Computed values

Q: What does TASK give for VTl₂SCl₅ in I4mm (+1% biaxial strain in the (001) plane) (remark: doubtful: the result may owe much to the strain of another method's geometry)?
A: The theoretical E_gap is 1.19 eV.

Task: estimate the DFT (r2SCAN) result for W₅V₃ in Im3̄m (+2.4% uniaxial strain along [111], other dimensions held).
Answer: N(E) within ~0.2 eV of E_F 0.583 states/eV per atom and uniaxial stress (tension positive) 8.387 GPa